{"compound": "HfSnTe4", "space_group": "P2/m", "method": "r2SCAN+D3(BJ)", "volume [Å³ per atom]": 32.3}